Relaxed structures from a DFT study of Cl on C's site at the C core of the basal 30° Shockley partial in SiC (P63mc)

They can include metastable forms and reference structures, such as a clean host or a free molecule. Learned potentials proposed many of the starting structures, and made any amorphous part.

The defect in the dipole's cell (C447ClSi448, net moment 1 μB), relaxed in r2SCAN:
896
Lattice="19.1785 -20.1684 -0.681 18.2296 20.1684 0.7312 0 0 12.3107" pbc="T T T"
Si 20.825 -2.2 0.129
C 15.407 -0.334 0.074
Si 11.793 0.27 0.119
C 17.262 -17.957 0.193
Si 20.825 -17.331 0.198
C 20.902 -5.354 0.239
Si 19.112 -4.73 0.225
C 19.06 -2.835 0.152
C 24.436 -2.801 0.182
Si 15.496 -2.223 0.184
Si 26.211 -2.138 0.195
C 15.548 -15.434 0.285
C 20.88 -15.44 0.251
Si 19.108 -14.808 0.261
C 19.138 -12.912 0.291
C 24.497 -12.922 0.316
Si 15.584 -12.289 0.323
Si 20.924 -12.289 0.292
C 15.593 -10.404 0.322
C 20.932 -10.397 0.302
Si 17.371 -9.773 0.3
Si 22.715 -9.762 0.324
C 17.364 -7.879 0.281
C 22.708 -7.861 0.317
Si 15.586 -7.262 0.296
Si 20.922 -7.245 0.282
C 15.567 -5.375 0.266
Si 13.788 -4.753 0.308
Si 24.477 -4.697 0.276
C 13.741 -2.859 0.258
C 13.804 -12.903 0.363
C 10.258 -10.389 0.425
C 26.288 -10.403 0.385
Si 12.038 -9.775 0.374
C 12.036 -7.892 0.353
Si 10.256 -7.283 0.417
Si 26.286 -7.212 0.392
C 10.255 -5.409 0.427
C 26.283 -5.3 0.358
C 10.232 -0.475 0.431
Si 28.071 -9.769 0.452
C 28.068 -7.856 0.477
Si 8.482 -4.778 0.512
Si 29.895 -4.7 0.543
Si 10.23 -2.252 0.462
C 31.672 -5.351 0.597
C 8.483 -2.91 0.57
C 29.939 -2.802 0.603
C 3.216 -2.844 0.668
Si 4.995 -2.214 0.658
Si 31.751 -2.192 0.69
Si 8.664 0.256 0.742
C 5.055 -0.323 0.76
C 31.876 -0.298 0.837
Si 3.311 0.315 0.782
Si 35.413 0.321 0.839
Si 30.14 0.344 0.91
C 3.411 2.205 0.878
C 8.815 2.142 1.014
C 30.2 2.242 1.025
Si 7.031 2.801 0.95
Si 33.734 2.845 0.962
C 7.079 4.696 1.003
Si 5.295 5.342 0.968
Si 7.11 7.86 1.043
Si 28.48 2.972 1.141
Si 10.695 5.296 1.128
Si 32.015 5.374 1.069
C 10.691 7.212 1.128
C 28.49 4.828 1.162
Si 26.71 5.421 1.239
C 26.709 7.299 1.231
Si 12.472 7.854 1.208
Si 28.488 7.905 1.171
C 12.465 9.754 1.217
Si 24.926 10.4 1.228
C 24.928 12.281 1.224
Si 12.472 12.922 1.249
C 25.002 2.253 1.313
C 12.501 4.684 1.261
C 23.185 4.754 1.32
Si 16.082 5.35 1.326
Si 21.408 5.374 1.34
C 16.055 7.246 1.283
C 21.386 7.266 1.308
Si 17.83 7.877 1.303
Si 23.155 7.898 1.284
C 17.819 9.765 1.292
C 23.15 9.777 1.266
Si 14.249 10.39 1.262
Si 19.597 10.4 1.293
C 14.253 12.29 1.283
C 19.603 12.292 1.301
Si 17.826 12.915 1.309
Si 23.157 12.911 1.271
C 17.85 14.804 1.341
C 23.173 14.793 1.303
Si 16.079 15.438 1.34
Si 21.407 15.433 1.339
Si 25.078 0.353 1.435
C 14.354 2.188 1.42
C 19.714 2.216 1.424
Si 12.528 2.782 1.355
Si 17.927 2.838 1.423
Si 23.228 2.866 1.369
C 17.87 4.726 1.356
C 16.127 17.333 1.401
Si 17.916 17.964 1.42
C 23.349 -0.297 1.523
Si 19.817 0.32 1.528
C 17.992 19.859 1.499
C 18.07 -0.323 1.565
Si 14.49 0.292 1.604
C 19.92 -17.958 1.723
Si 18.159 -17.328 1.74
C 16.402 -2.849 1.721
C 21.737 -2.823 1.69
Si 18.159 -2.211 1.678
Si 23.507 -2.182 1.686
C 12.752 -0.359 1.692
C 18.21 -15.438 1.794
Si 16.443 -14.806 1.824
Si 21.786 -14.813 1.8
C 21.815 -12.914 1.829
Si 18.25 -12.29 1.834
C 18.261 -10.402 1.838
Si 20.04 -9.768 1.837
C 14.702 -7.887 1.844
C 20.034 -7.872 1.823
Si 18.252 -7.254 1.813
C 18.232 -5.366 1.775
C 23.586 -5.335 1.817
Si 16.449 -4.742 1.787
Si 21.788 -4.719 1.772
C 27.208 -2.722 1.815
Si 12.846 -2.236 1.809
C 16.469 -12.913 1.853
Si 12.924 -12.276 1.912
Si 23.604 -12.293 1.852
C 12.929 -10.399 1.904
C 23.61 -10.395 1.87
Si 14.706 -9.775 1.865
Si 25.394 -9.76 1.915
C 25.389 -7.848 1.92
Si 12.923 -7.274 1.881
Si 23.6 -7.231 1.86
C 12.912 -5.396 1.863
Si 27.193 -4.655 1.903
Si 9.364 -9.775 1.973
C 9.363 -7.899 1.959
Si 7.588 -7.277 2.024
Si 28.966 -7.225 2.034
Si 11.135 -4.776 1.959
C 11.107 -2.897 1.984
C 7.595 -5.404 2.051
C 28.976 -5.319 2.051
Si 5.834 -4.747 2.111
Si 7.642 -2.242 2.142
Si 29.052 -2.16 2.143
Si 32.58 -4.723 2.16
C 5.862 -2.857 2.175
C 32.629 -2.826 2.228
Si 2.342 -2.206 2.22
Si 34.427 -2.201 2.267
C 7.732 -0.353 2.265
C 2.406 -0.313 2.299
Si 0.656 0.32 2.319
Si 5.98 0.295 2.308
Si 27.637 0.551 2.346
C 34.513 -0.306 2.366
Si 32.757 0.329 2.402
Si 4.329 2.826 2.435
C 29.273 -0.294 2.454
C 6.103 2.184 2.456
C 32.84 2.219 2.496
C 4.385 4.719 2.491
Si 9.771 2.727 2.623
Si 31.089 2.861 2.566
C 9.79 4.648 2.635
C 31.123 4.75 2.614
Si 7.997 5.311 2.563
C 8.007 7.224 2.588
C 27.621 2.37 2.704
Si 29.369 5.418 2.693
C 29.376 7.296 2.702
Si 9.792 7.849 2.656
C 9.788 9.755 2.681
Si 11.569 10.392 2.746
Si 25.854 2.918 2.823
C 25.828 4.792 2.796
Si 13.398 5.329 2.799
Si 24.056 5.398 2.843
C 13.378 7.231 2.761
C 18.724 7.256 2.849
C 24.044 7.283 2.82
Si 15.156 7.866 2.81
Si 20.495 7.885 2.845
Si 25.818 7.904 2.776
C 15.145 9.759 2.807
C 20.487 9.771 2.83
C 25.816 9.778 2.758
Si 16.926 10.395 2.829
Si 22.262 10.403 2.81
C 11.57 12.3 2.773
C 16.931 12.291 2.843
C 22.267 12.291 2.812
Si 15.152 12.915 2.831
Si 20.494 12.916 2.84
C 11.606 2.129 2.888
C 22.363 2.23 2.927
Si 15.25 2.824 2.944
Si 20.585 2.849 2.948
C 15.197 4.714 2.866
C 20.532 4.737 2.891
Si 18.75 5.362 2.887
C 15.176 14.807 2.863
C 20.514 14.802 2.872
Si 18.746 15.436 2.889
C 18.79 17.33 2.948
C 26.057 -0.247 2.989
Si 22.455 0.335 3.042
C 17.051 2.207 2.972
C 15.442 -0.337 3.129
C 20.711 -0.312 3.086
Si 17.175 0.311 3.086
C 19.06 -2.836 3.23
Si 20.824 -2.2 3.207
Si 11.785 0.237 3.241
C 17.261 -17.956 3.269
Si 20.824 -17.331 3.274
C 20.88 -15.44 3.329
Si 19.108 -14.809 3.338
C 15.575 -5.382 3.341
C 20.902 -5.355 3.318
Si 19.113 -4.731 3.302
C 13.767 -2.877 3.327
C 24.452 -2.788 3.259
Si 15.51 -2.224 3.252
Si 26.239 -2.118 3.279
C 15.548 -15.434 3.362
C 13.805 -12.904 3.44
C 19.138 -12.913 3.368
C 24.498 -12.923 3.393
Si 15.585 -12.29 3.4
Si 20.924 -12.29 3.369
C 15.594 -10.406 3.398
C 20.932 -10.398 3.38
Si 12.038 -9.779 3.449
Si 17.372 -9.774 3.377
Si 22.715 -9.764 3.402
C 12.036 -7.898 3.43
C 17.368 -7.882 3.358
C 22.708 -7.863 3.395
Si 15.59 -7.266 3.372
Si 20.922 -7.245 3.36
C 26.285 -5.3 3.434
Si 13.797 -4.765 3.377
Si 24.483 -4.69 3.354
C 10.257 -10.392 3.503
C 26.288 -10.403 3.463
Si 28.071 -9.769 3.529
Si 10.253 -7.296 3.486
Si 26.287 -7.212 3.469
C 10.248 -5.432 3.494
C 28.068 -7.856 3.555
Si 8.478 -4.792 3.586
Si 29.893 -4.701 3.626
Si 10.238 -2.325 3.589
C 31.672 -5.351 3.675
C 8.476 -2.919 3.654
C 3.21 -2.845 3.744
C 29.935 -2.804 3.693
Si 4.986 -2.217 3.729
Si 31.746 -2.188 3.775
C 5.046 -0.325 3.816
Si 3.304 0.314 3.847
C 31.856 -0.294 3.933
Si 8.576 0.257 3.859
Si 35.413 0.322 3.916
Si 30.1 0.352 4.005
C 3.412 2.205 3.953
Si 7.027 2.8 4.026
Si 33.734 2.846 4.038
Si 5.295 5.343 4.046
C 10.216 -0.513 4.149
C 8.808 2.136 4.097
C 30.203 2.24 4.109
C 7.079 4.695 4.08
Si 32.016 5.374 4.146
Si 7.11 7.86 4.12
Si 28.474 2.928 4.228
C 28.485 4.803 4.244
Si 10.7 5.295 4.199
C 10.692 7.211 4.204
Si 28.487 7.905 4.249
C 12.506 4.686 4.327
Si 26.712 5.415 4.318
C 26.709 7.295 4.308
Si 12.474 7.853 4.283
C 12.466 9.753 4.294
C 23.15 9.777 4.343
Si 14.249 10.39 4.339
Si 24.926 10.399 4.305
C 24.928 12.28 4.301
Si 12.472 12.922 4.326
Si 23.157 12.909 4.347
C 25.001 2.262 4.388
Si 12.541 2.79 4.41
Si 23.229 2.866 4.444
C 17.871 4.727 4.433
C 23.184 4.754 4.397
Si 16.083 5.351 4.401
Si 21.407 5.374 4.418
C 16.055 7.246 4.36
C 21.385 7.265 4.386
Si 17.83 7.877 4.381
Si 23.154 7.897 4.361
C 17.819 9.765 4.37
Si 19.597 10.399 4.37
C 14.253 12.29 4.36
C 19.603 12.292 4.378
Si 17.826 12.915 4.387
C 17.85 14.804 4.419
C 23.171 14.791 4.378
Si 16.079 15.438 4.417
Si 21.405 15.432 4.416
Si 25.117 0.37 4.496
C 14.368 2.189 4.486
C 19.716 2.216 4.502
Si 17.929 2.838 4.499
C 16.127 17.332 4.478
Si 17.915 17.964 4.496
C 18.072 -0.322 4.645
C 23.369 -0.289 4.584
Si 14.551 0.294 4.639
Si 19.818 0.321 4.608
C 17.99 19.859 4.576
C 12.856 -0.373 4.716
C 19.918 -17.958 4.798
Si 18.157 -17.329 4.817
Si 21.79 -4.717 4.849
C 16.405 -2.85 4.799
C 21.74 -2.82 4.766
Si 18.162 -2.211 4.756
Si 23.511 -2.174 4.759
C 18.209 -15.439 4.872
Si 16.442 -14.806 4.902
Si 21.784 -14.811 4.878
C 16.468 -12.913 4.931
C 21.815 -12.913 4.907
Si 18.25 -12.291 4.912
Si 23.605 -12.294 4.931
C 18.26 -10.402 4.916
C 23.61 -10.396 4.948
Si 14.71 -9.781 4.942
Si 20.04 -9.769 4.915
C 14.711 -7.898 4.921
C 20.034 -7.873 4.9
Si 18.253 -7.256 4.891
Si 23.601 -7.231 4.936
C 12.935 -5.428 4.936
C 18.233 -5.367 4.854
C 23.587 -5.335 4.892
Si 16.451 -4.743 4.862
C 27.199 -2.732 4.896
Si 12.884 -2.266 4.863
Si 12.924 -12.277 4.989
C 12.93 -10.4 4.982
Si 25.395 -9.761 4.992
C 9.362 -7.902 5.037
C 25.39 -7.848 4.998
Si 12.935 -7.294 4.955
Si 11.161 -4.848 5.008
Si 27.19 -4.659 4.981
C 11.176 -3.018 5.015
Si 9.364 -9.778 5.051
Si 7.587 -7.28 5.101
Si 28.966 -7.227 5.112
C 7.589 -5.407 5.128
C 28.974 -5.323 5.13
Si 5.825 -4.755 5.186
Si 32.582 -4.724 5.237
Si 7.6 -2.251 5.205
Si 29.022 -2.148 5.223
C 5.839 -2.869 5.25
C 32.634 -2.829 5.304
Si 2.341 -2.207 5.297
Si 34.429 -2.201 5.344
C 7.604 -0.361 5.32
C 2.408 -0.313 5.374
C 34.521 -0.307 5.442
Si 0.655 0.319 5.396
Si 5.911 0.301 5.38
C 29.161 -0.263 5.515
Si 32.769 0.33 5.472
C 6.091 2.186 5.527
Si 4.322 2.831 5.514
C 32.844 2.221 5.573
Si 31.094 2.863 5.64
C 4.383 4.721 5.569
Si 8.002 5.31 5.639
Si 9.796 2.735 5.69
C 9.798 4.649 5.708
C 31.124 4.752 5.691
C 8.009 7.222 5.664
Si 9.793 7.848 5.732
C 27.592 2.373 5.777
Si 29.37 5.421 5.763
C 13.377 7.231 5.838
C 29.377 7.297 5.777
C 9.788 9.754 5.759
C 25.815 9.776 5.835
Si 11.57 10.392 5.824
C 10.25 -0.522 5.926
C 11.648 2.155 5.949
Si 25.839 2.929 5.898
C 15.197 4.715 5.943
C 25.822 4.798 5.876
Si 13.4 5.33 5.872
Si 24.052 5.401 5.921
C 18.723 7.256 5.927
C 24.042 7.284 5.898
Si 15.156 7.866 5.887
Si 20.495 7.885 5.923
Si 25.817 7.903 5.853
C 15.145 9.759 5.884
C 20.487 9.771 5.907
Si 16.926 10.394 5.907
Si 22.262 10.403 5.887
C 11.57 12.299 5.85
C 16.932 12.29 5.921
C 22.267 12.291 5.89
Si 15.152 12.914 5.909
Si 20.494 12.915 5.918
C 15.177 14.806 5.941
C 20.514 14.801 5.95
C 25.95 -0.285 6.045
C 17.053 2.206 6.048
C 22.366 2.23 6.005
Si 15.255 2.826 6.014
Si 20.586 2.848 6.027
C 20.532 4.736 5.969
Si 18.75 5.362 5.965
Si 18.745 15.436 5.967
C 18.788 17.33 6.026
Si 22.466 0.336 6.112
Si 27.591 0.555 6.141
C 15.443 -0.338 6.204
C 20.719 -0.311 6.164
Si 11.888 0.269 6.155
Si 17.18 0.311 6.166
C 17.261 -17.956 6.348
C 19.062 -2.835 6.31
C 24.435 -2.8 6.338
Si 15.517 -2.227 6.33
Si 20.827 -2.2 6.285
Si 20.819 -17.33 6.351
C 15.548 -15.434 6.441
C 20.879 -15.439 6.406
Si 19.107 -14.808 6.416
C 19.138 -12.912 6.446
Si 20.923 -12.288 6.447
C 17.368 -7.882 6.437
Si 15.591 -7.267 6.449
Si 20.923 -7.245 6.437
C 15.576 -5.382 6.419
C 20.903 -5.354 6.395
Si 19.113 -4.73 6.381
Si 24.477 -4.697 6.432
C 13.767 -2.875 6.408
Si 26.211 -2.138 6.351
C 13.804 -12.904 6.519
C 24.501 -12.926 6.471
Si 15.584 -12.291 6.479
C 15.595 -10.407 6.478
C 20.932 -10.397 6.457
C 26.288 -10.404 6.541
Si 12.039 -9.78 6.528
Si 17.372 -9.775 6.456
Si 22.715 -9.763 6.479
C 12.037 -7.899 6.507
C 22.709 -7.861 6.472
Si 26.286 -7.212 6.547
C 26.283 -5.3 6.513
Si 13.8 -4.769 6.45
Si 10.255 -2.334 6.476
C 10.257 -10.392 6.582
Si 28.071 -9.77 6.607
C 28.068 -7.857 6.633
Si 10.253 -7.302 6.564
C 10.249 -5.435 6.562
Si 8.48 -4.79 6.651
Si 29.895 -4.7 6.699
C 8.489 -2.909 6.701
C 31.672 -5.351 6.752
C 3.208 -2.847 6.824
C 29.939 -2.802 6.759
Si 4.981 -2.217 6.808
Si 31.751 -2.192 6.845
Si 8.644 0.243 6.764
C 5.03 -0.327 6.901
Si 3.294 0.315 6.931
C 31.877 -0.298 6.993
Si 35.412 0.321 6.995
C 3.403 2.205 7.027
Si 30.141 0.344 7.065
Si 7.031 2.793 7.092
Si 33.734 2.845 7.117
Si 5.298 5.338 7.124
C 8.844 2.109 7.157
C 30.2 2.242 7.18
C 7.09 4.688 7.154
Si 32.015 5.374 7.224
Si 7.112 7.858 7.198
Si 28.48 2.972 7.297
C 28.49 4.828 7.318
Si 10.699 5.297 7.278
C 10.692 7.21 7.282
Si 28.487 7.903 7.327
C 12.508 4.693 7.407
Si 26.71 5.421 7.395
C 16.054 7.246 7.438
C 26.708 7.298 7.386
Si 12.474 7.853 7.361
Si 23.154 7.897 7.439
C 12.466 9.753 7.372
C 17.819 9.765 7.448
C 23.149 9.776 7.421
Si 14.249 10.389 7.417
Si 19.597 10.399 7.448
Si 24.926 10.398 7.382
C 14.253 12.29 7.438
C 24.927 12.279 7.378
Si 12.472 12.922 7.404
Si 23.156 12.908 7.426
C 25.001 2.253 7.47
Si 12.555 2.809 7.478
Si 23.228 2.866 7.525
C 17.87 4.726 7.512
C 23.184 4.754 7.476
Si 16.081 5.35 7.48
Si 21.407 5.373 7.496
C 21.385 7.265 7.464
Si 17.83 7.877 7.459
C 19.603 12.292 7.456
Si 17.826 12.915 7.465
C 17.85 14.804 7.497
C 23.169 14.79 7.457
Si 16.078 15.438 7.495
Si 21.403 15.431 7.494
Si 25.078 0.353 7.591
C 14.369 2.19 7.561
C 19.714 2.216 7.58
Si 17.927 2.838 7.577
C 16.127 17.333 7.557
Si 17.915 17.964 7.576
C 18.069 -0.321 7.726
C 23.349 -0.297 7.68
Si 14.543 0.298 7.7
Si 19.818 0.321 7.687
C 17.99 19.859 7.655
C 21.736 -2.823 7.847
Si 18.161 -2.21 7.836
Si 23.507 -2.182 7.842
C 12.787 -0.363 7.756
C 19.92 -17.958 7.878
Si 18.159 -17.328 7.896
C 18.209 -15.438 7.949
C 18.232 -5.366 7.932
Si 16.45 -4.742 7.942
Si 21.788 -4.719 7.928
C 16.402 -2.847 7.88
Si 12.874 -2.259 7.934
Si 16.442 -14.805 7.979
Si 21.784 -14.809 7.955
C 16.469 -12.913 8.01
C 21.814 -12.911 7.984
Si 18.25 -12.29 7.99
Si 23.604 -12.293 8.007
C 18.261 -10.402 7.994
C 23.61 -10.395 8.024
Si 14.707 -9.777 8.02
Si 20.04 -9.768 7.993
C 14.705 -7.889 7.998
C 20.034 -7.872 7.978
Si 12.927 -7.284 8.032
Si 18.252 -7.254 7.969
Si 23.6 -7.231 8.016
C 12.922 -5.403 8.012
C 23.585 -5.335 7.973
C 11.123 -2.918 8.048
C 27.208 -2.722 7.97
Si 12.924 -12.276 8.069
C 12.929 -10.398 8.061
Si 9.365 -9.774 8.131
Si 25.394 -9.761 8.07
C 9.364 -7.895 8.119
C 25.389 -7.848 8.075
Si 11.15 -4.819 8.056
Si 27.193 -4.655 8.058
Si 7.586 -7.281 8.177
Si 28.966 -7.225 8.19
C 7.591 -5.404 8.199
C 28.976 -5.319 8.206
Si 5.826 -4.752 8.261
Si 32.58 -4.723 8.316
C 5.859 -2.861 8.322
Si 7.631 -2.252 8.264
Si 29.052 -2.16 8.299
C 7.714 -0.364 8.337
C 32.629 -2.826 8.384
Si 2.341 -2.207 8.377
Si 34.427 -2.201 8.423
Si 5.952 0.312 8.435
C 2.405 -0.313 8.456
C 34.514 -0.306 8.523
Si 0.655 0.32 8.476
Si 27.637 0.551 8.502
C 29.273 -0.294 8.61
Si 32.757 0.329 8.558
C 6.084 2.205 8.578
Si 4.319 2.837 8.578
C 4.381 4.725 8.646
C 32.84 2.219 8.651
Si 31.09 2.861 8.721
Si 7.998 5.304 8.72
C 8.009 7.219 8.743
Si 9.788 2.727 8.775
C 9.8 4.64 8.785
C 31.123 4.751 8.769
Si 29.369 5.419 8.849
Si 9.793 7.848 8.811
C 9.788 9.754 8.836
C 27.621 2.37 8.86
C 13.377 7.232 8.917
C 29.376 7.296 8.858
Si 25.818 7.904 8.932
C 25.816 9.779 8.914
Si 11.57 10.391 8.902
C 11.57 12.299 8.928
C 11.668 2.163 9.034
Si 25.854 2.919 8.979
C 15.195 4.714 9.022
C 20.531 4.737 9.047
C 25.828 4.792 8.952
Si 13.399 5.333 8.956
Si 18.749 5.362 9.043
Si 24.056 5.398 8.999
C 18.723 7.255 9.005
C 24.044 7.283 8.975
Si 15.156 7.867 8.966
Si 20.495 7.885 9.001
C 15.145 9.759 8.962
C 20.486 9.771 8.985
Si 16.926 10.394 8.985
Si 22.262 10.403 8.965
C 16.931 12.291 8.999
C 22.267 12.291 8.968
Si 15.152 12.915 8.987
Si 20.494 12.915 8.996
C 15.176 14.807 9.019
C 20.514 14.801 9.028
Si 18.746 15.436 9.045
C 26.058 -0.247 9.144
C 17.047 2.206 9.128
C 22.362 2.23 9.083
Si 15.251 2.826 9.101
Si 20.583 2.848 9.105
C 18.789 17.329 9.104
C 20.708 -0.312 9.245
Si 17.163 0.311 9.245
Si 22.454 0.335 9.199
C 15.41 -0.331 9.286
Si 12.146 0.377 9.288
C 17.262 -17.956 9.425
Si 20.826 -17.331 9.429
C 19.058 -2.835 9.389
C 24.452 -2.788 9.415
Si 15.504 -2.222 9.408
Si 20.822 -2.199 9.365
Si 26.239 -2.118 9.435
C 15.549 -15.434 9.518
C 20.88 -15.44 9.483
Si 19.108 -14.809 9.493
C 19.138 -12.912 9.524
C 24.497 -12.92 9.549
Si 20.923 -12.288 9.525
C 20.932 -10.397 9.535
Si 17.371 -9.773 9.533
C 17.365 -7.879 9.514
C 22.708 -7.862 9.55
Si 15.587 -7.263 9.528
Si 20.922 -7.245 9.516
C 15.568 -5.376 9.497
C 20.901 -5.354 9.474
Si 13.79 -4.761 9.535
Si 19.111 -4.73 9.459
Si 24.483 -4.69 9.509
C 13.748 -2.865 9.482
Cl 10.215 -0.46 9.45
C 13.805 -12.903 9.596
Si 15.585 -12.289 9.556
C 15.594 -10.404 9.555
C 26.288 -10.403 9.618
Si 12.038 -9.774 9.606
Si 22.715 -9.763 9.557
C 12.035 -7.888 9.586
Si 10.256 -7.282 9.642
Si 26.287 -7.212 9.624
C 10.255 -5.389 9.645
C 26.285 -5.3 9.589
C 10.258 -10.388 9.66
Si 28.071 -9.769 9.685
C 28.068 -7.856 9.71
Si 8.454 -4.809 9.738
Si 10.255 -2.635 9.653
C 31.672 -5.352 9.831
Si 29.893 -4.701 9.781
C 8.467 -2.915 9.791
C 29.935 -2.804 9.849
C 3.215 -2.846 9.899
Si 4.992 -2.217 9.885
Si 31.746 -2.188 9.93
C 5.056 -0.327 9.966
Si 3.31 0.316 10.001
Si 8.109 0.472 10.002
C 31.857 -0.294 10.089
Si 35.415 0.321 10.073
C 3.415 2.207 10.105
Si 30.1 0.352 10.16
Si 7.001 2.793 10.175
Si 33.734 2.846 10.194
C 7.074 4.697 10.235
Si 5.292 5.346 10.201
C 8.834 2.168 10.256
C 30.203 2.24 10.264
Si 32.016 5.374 10.302
Si 7.11 7.859 10.276
Si 28.474 2.929 10.383
C 28.485 4.804 10.399
Si 10.696 5.296 10.363
C 10.691 7.211 10.359
Si 12.473 7.852 10.441
Si 28.487 7.907 10.405
C 12.465 9.753 10.45
C 25.001 2.262 10.543
C 12.505 4.699 10.49
Si 26.713 5.416 10.473
C 16.054 7.245 10.517
C 21.385 7.266 10.541
C 26.71 7.296 10.464
Si 17.829 7.876 10.537
Si 23.155 7.898 10.516
C 17.818 9.765 10.526
C 23.15 9.778 10.499
Si 14.249 10.389 10.495
Si 19.597 10.399 10.526
Si 24.926 10.401 10.461
C 14.253 12.29 10.516
C 19.603 12.292 10.534
C 24.929 12.283 10.457
Si 12.472 12.922 10.482
Si 17.826 12.915 10.543
Si 23.157 12.91 10.503
C 23.173 14.793 10.534
C 14.361 2.192 10.648
Si 12.545 2.82 10.606
Si 23.228 2.867 10.6
C 17.868 4.725 10.59
C 23.184 4.755 10.553
Si 16.079 5.349 10.561
Si 21.407 5.374 10.573
C 17.85 14.804 10.575
Si 16.079 15.438 10.573
Si 21.406 15.432 10.571
C 16.128 17.333 10.634
C 23.369 -0.289 10.739
Si 25.117 0.37 10.651
C 19.711 2.215 10.659
Si 17.923 2.837 10.658
Si 17.917 17.964 10.653
C 17.993 19.859 10.734
C 18.055 -0.321 10.805
Si 14.531 0.298 10.832
Si 19.809 0.32 10.765
C 21.74 -2.82 10.921
Si 18.153 -2.21 10.914
Si 23.511 -2.174 10.914
C 12.786 -0.346 10.892
C 19.923 -17.959 10.955
Si 18.16 -17.329 10.973
C 18.21 -15.439 11.027
Si 21.784 -14.81 11.032
Si 18.25 -7.253 11.047
C 18.228 -5.364 11.009
C 23.586 -5.335 11.047
Si 16.444 -4.739 11.021
Si 21.789 -4.717 11.004
C 16.391 -2.844 10.959
Si 12.865 -2.243 11.024
Si 16.443 -14.806 11.057
C 16.469 -12.912 11.087
C 21.814 -12.911 11.062
Si 12.924 -12.274 11.145
Si 18.25 -12.29 11.067
Si 23.604 -12.292 11.086
C 12.929 -10.395 11.137
C 18.26 -10.401 11.072
C 23.61 -10.394 11.103
Si 14.707 -9.776 11.098
Si 20.04 -9.768 11.071
Si 25.395 -9.76 11.147
C 14.704 -7.889 11.076
C 20.032 -7.871 11.056
Si 12.928 -7.281 11.115
Si 23.601 -7.231 11.092
C 12.922 -5.404 11.096
Si 27.19 -4.659 11.137
C 27.199 -2.732 11.051
Si 9.367 -9.769 11.207
C 9.367 -7.885 11.194
C 25.39 -7.847 11.153
Si 11.154 -4.814 11.198
C 11.137 -2.935 11.197
Si 7.587 -7.278 11.26
Si 28.966 -7.227 11.267
C 7.592 -5.402 11.288
C 28.974 -5.323 11.285
Si 5.827 -4.749 11.344
Si 32.582 -4.724 11.392
C 5.857 -2.863 11.403
Si 7.626 -2.243 11.389
Si 29.022 -2.148 11.378
C 32.634 -2.829 11.459
Si 2.348 -2.206 11.453
Si 34.43 -2.201 11.499
C 7.646 -0.375 11.54
C 2.42 -0.311 11.533
Si 5.93 0.31 11.537
C 34.521 -0.307 11.597
Si 0.663 0.319 11.553
Si 32.77 0.33 11.627
C 29.161 -0.263 11.67
C 6.086 2.198 11.699
C 32.844 2.221 11.729
Si 4.322 2.835 11.671
C 4.381 4.725 11.723
Si 31.094 2.863 11.795
C 31.124 4.752 11.846
Si 7.996 5.31 11.797
C 8.007 7.224 11.821
C 27.592 2.373 11.932
Si 9.792 2.736 11.87
C 9.792 4.654 11.868
Si 29.371 5.421 11.918
C 29.377 7.298 11.932
Si 9.791 7.848 11.889
C 9.788 9.755 11.914
C 25.823 4.799 12.031
Si 13.396 5.331 12.042
C 13.376 7.232 11.997
Si 15.155 7.866 12.044
Si 25.819 7.906 12.008
C 15.144 9.759 12.04
C 25.818 9.782 11.991
Si 11.569 10.392 11.979
Si 22.262 10.404 12.043
C 11.57 12.299 12.006
C 22.268 12.292 12.046
C 11.632 2.162 12.116
Si 25.839 2.93 12.053
C 15.193 4.713 12.102
C 20.532 4.736 12.124
Si 18.75 5.362 12.12
Si 24.053 5.402 12.076
C 18.724 7.256 12.082
C 24.043 7.286 12.053
Si 20.495 7.885 12.078
C 20.487 9.771 12.063
Si 16.926 10.394 12.062
C 16.931 12.29 12.076
Si 15.152 12.914 12.064
Si 20.494 12.916 12.074
C 15.177 14.806 12.096
C 20.516 14.802 12.106
Si 18.747 15.437 12.123
C 25.951 -0.285 12.2
C 17.044 2.206 12.208
C 22.365 2.23 12.16
Si 15.245 2.824 12.189
Si 20.585 2.848 12.182
C 18.793 17.331 12.181
C 20.717 -0.312 12.316
Si 17.158 0.311 12.332
Si 22.465 0.336 12.266
Si 27.591 0.555 12.296
